{"formula": "Ni2Cu4Al(11-20) surface", "sg": "R3m", "case": "t_film = 3.8 Å", "xc": "GGA-PBEsol", "work function [eV]": 4.56}
{"formula": "Zr4NbN4(100) surface", "sg": "I4/m", "case": "t_film = 10.6 Å", "xc": "GGA-PBEsol", "work function [eV]": 2.61}
{"formula": "Ru4CoAl5(110) surface", "sg": "P4/mmm", "case": "t_film = 8.3 Å", "xc": "HSE12", "work function [eV]": 4.86}
{"formula": "AuIn8(110) surface", "sg": "I4/mmm", "case": "t_film = 13.9 Å", "xc": "HSE", "work function [eV]": 4.12}
{"formula": "PtZn3(100) surface", "sg": "I4/mmm", "case": "t_film = 9.3 Å", "xc": "v2-sregTM", "work function [eV]": 4.52}
{"formula": "CrNi5(10-10) surface", "sg": "P-62m", "case": "t_film = 14.7 Å", "xc": "HSE", "remark": "doubtful", "work function [eV]": 3.96}
{"formula": "Ru3PtGa4(10-10) surface", "sg": "R-3m", "case": "t_film = 3.7 Å", "xc": "GGA-PBEsol", "work function [eV]": 4.61}
{"formula": "CmAs", "sg": "Fm-3m", "case": "(001) surface, 14.5 Å film", "xc": "DFT-LDA", "work function [eV]": 4.13}
{"formula": "Hf2RuZn(110) surface", "sg": "P4/mmm", "case": "t_film = 11.4 Å", "xc": "GGA-PBEsol", "work function [eV]": 4.28}
{"formula": "LaRuSi2(010) surface", "sg": "P2_1/m", "case": "t_film = 8.2 Å", "xc": "r²SCAN+SOC", "work function [eV]": 3.64}
{"formula": "Co4Ni(110) surface", "sg": "I4/m", "case": "t_film = 3.9 Å", "xc": "PBEsol+SOC", "work function [eV]": 4.38}
{"formula": "NbV2Mo", "sg": "P4/mmm", "case": "(110) surface, 4.3 Å film", "xc": "r²SCAN", "work function [eV]": 4.52}
{"formula": "Sr4S3", "sg": "R-3m", "case": "(10-11) surface, 10.9 Å film", "xc": "DFT-LDA", "work function [eV]": 3.51}
{"formula": "CaY2Ru", "case": "film, in (110) orientation,, ca. 10 Å thick, in the ordered crystal's own setting, outermost Ca sites occupied by Ba", "xc": "DFT-LDA", "work function [eV]": 2.86}
{"formula": "YSc2Ir3(101) surface", "sg": "P4/mmm", "case": "t_film = 12.3 Å", "xc": "GGA-PBEsol", "work function [eV]": 3.53}
{"formula": "CoPt4Ni4", "sg": "I4/mmm", "case": "(100) surface, 7.9 Å film", "xc": "GGA-PBEsol", "work function [eV]": 5.00}
{"formula": "Ba2MgAu", "sg": "P4/mmm", "case": "(110) surface, 5.7 Å film", "xc": "r²SCAN", "work function [eV]": 2.20}
{"formula": "Pd8SbTe2", "case": "film, in (100) orientation,, ca. 7 Å thick, in the ordered crystal's own setting, outermost Te sites occupied by Se", "xc": "optB86b-vdW", "work function [eV]": 4.82}
{"formula": "Ni2HfSi(001) surface", "sg": "Pmma", "case": "t_film = 18.1 Å", "xc": "vdW-DF-cx", "work function [eV]": 3.58}
{"formula": "Hf2ZnIn", "sg": "P4/mmm", "case": "(110) surface, 6.4 Å film", "xc": "DFT-LDA", "work function [eV]": 4.06}
{"formula": "PdAu2In", "sg": "I-4m2", "case": "(100) surface, 10.3 Å film", "xc": "GGA-PBEsol", "work function [eV]": 4.74}
{"formula": "CaAs2(010) surface", "sg": "P2_1/m", "case": "t_film = 9.4 Å", "xc": "BLYP+D3(BJ)", "work function [eV]": 3.61}
{"formula": "ScTiIr", "case": "film, in (001) orientation,, ca. 8 Å thick, in the ordered crystal's own setting, outermost Sc sites occupied by Y", "xc": "HSEsol", "remark": "doubtful", "work function [eV]": 2.97}
{"formula": "Fe2Pd7(010) surface", "sg": "Fmmm", "case": "t_film = 11.3 Å", "xc": "optPBE-vdW", "work function [eV]": 5.01}
{"formula": "TaMo2Si6(100) surface", "sg": "C2/m", "case": "t_film = 17.8 Å", "xc": "r²SCAN", "work function [eV]": 4.89}
{"formula": "Cr2B", "case": "(010) film, about 7 Å thick, with Mn for the outermost Cr", "xc": "r²SCAN", "remark": "doubtful", "work function [eV]": 4.12}
{"formula": "Cd4S3Se", "sg": "C2/m", "case": "(010) surface, 5.8 Å film", "xc": "r²SCAN", "work function [eV]": 4.99}
{"formula": "PtCu4", "sg": "I4/mmm", "case": "(110) surface, 5.8 Å film", "xc": "r²SCAN", "work function [eV]": 5.02}
{"formula": "Hf3IrAu2Al3(10-10) surface", "sg": "P-62m", "case": "t_film = 11.6 Å", "xc": "r²SCAN", "work function [eV]": 3.68}
{"formula": "Ta2W4Mo", "sg": "Cm", "case": "(010) surface, 11.2 Å film", "xc": "r²SCAN+SOC", "work function [eV]": 4.76}
{"formula": "Ca2LaIr(010) surface", "sg": "Pnma", "case": "t_film = 9.6 Å", "xc": "mBEEF", "work function [eV]": 2.68}
{"formula": "La2Rh(11-20) surface", "sg": "R-3m", "case": "t_film = 8.5 Å", "xc": "r²SCAN+SOC", "work function [eV]": 2.90}